Calculated properties

r2SCAN+rVV10 predicts that rock-salt ThSb has a nearest neighbours (Th–Sb) of 3.18 Å.